First-principles data

Crystal & Space group & Case & Theory & Result \\
\hline
indium(III) sulfide & #9 & (010) facet, top layer InS2, then InS & r2SCAN+rVV10 & outward shift δz of outer In atoms with respect to mid-slab -0.37 Å \\
AuNi4Yb & #216 & (110) facet, top layer half a layer of Ni, then YbNi2Au & r2SCAN & outward shift δz of outer Ni atoms with respect to mid-slab -0.20 Å \\
monoclinic CoBa2Si2O7 & - & (010) facet, top layer 2 Ba, then 2 O & r2SCAN+U & outward shift δz of outer Ba atoms with respect to mid-slab -0.36 Å \\
YNi2B2 & C2/c & (11-1) surface, ending in Y over Ni & r2SCAN & outward shift δz of outer Y atoms with respect to mid-slab -0.12 Å \\